ZnCdMg2Te4(11-20) slab in R3m, no. 160, 4.5 Å film
functional: optB88-vdW
remark: doubtful: it includes the strain energy of another functional's geometry
γ_surf: 0.37 J/m2

Pd3MgP(0 1 0) slab in P2_1/m, no. 11, 5.9 Å film
functional: DFT (PBEsol)
γ_surf: 1.20 J/m2

PbK2SSe(0 1 0) slab in P2_1/m, no. 11, 8.6 Å film
functional: HSE06 hybrid DFT
γ_surf: 0.15 J/m2

Al2PdPtLa(1 0 0) slab in P4/nmm, no. 129, 6.5 Å film
functional: DFT (PBEsol)
γ_surf: 1.38 J/m2

BiCuBaAs(1 0 0) slab in P4/nmm, no. 129, 6.5 Å film
functional: DFT-LDA
remark: doubtful: it includes the strain energy of another functional's geometry
γ_surf: 0.80 J/m2

AlMn2Si(1 1 0) slab in P4/mmm, no. 123, 8.1 Å film
functional: r2SCAN meta-GGA
γ_surf: 1.02 J/m2

NbTi(1 1 0) slab in I4/mmm, no. 139, 8.2 Å film
functional: r2SCAN meta-GGA
γ_surf: 2.02 J/m2

Cu2NiRh(0 1 0) slab in C2/m, no. 12, 7.7 Å film
functional: DFT (PBEsol)
γ_surf: 2.36 J/m2

Zn3Ni7(0 1 0) slab in C2/m, no. 12, 3.6 Å film
functional: HSE06 hybrid DFT
remark: doubtful: it includes the strain energy of another functional's geometry
γ_surf: 1.42 J/m2

Sn2Ni3Zr2(11-20) slab in R3m, no. 160, 6.5 Å film
functional: DFT (PBEsol)
γ_surf: 1.80 J/m2

SnAu8(0 0 1) slab in I4/mmm, no. 139, 4.1 Å film
functional: HSE12
remark: doubtful: it includes the strain energy of another functional's geometry
γ_surf: 0.93 J/m2

Sc2Ni2In in P4/mbm, (100) surface, 7.1 Å film
functional: PET-MAD-S 1.6 (machine-learned potential)
γ_surf: 1.59 J/m2